monoclinic NiLiF$_{4}$ (C2/m, #12) was studied in a learned potential, on slabs that it relaxed and DFT didn't, where its weighted surface energy ⟨γ⟩ from the Wulff construction (slabs optimised with an ML potential, not with DFT) equals 0.39 J m-2, its relative area of the predominant {hkl} family on the equilibrium crystal shape (ECS), from MLIP-optimized slabs without DFT reoptimization equals 50 %, its Wulff shape flatness (MLIP-relaxed slabs, no DFT relaxation) equals 2.54, its equilibrium crystal shape (ECS) elongation from MLFF-relaxed slabs without DFT relaxation equals 1.14 and its sphericity of the equilibrium crystal shape from slabs relaxed with a machine-learning potential rather than DFT equals 0.78.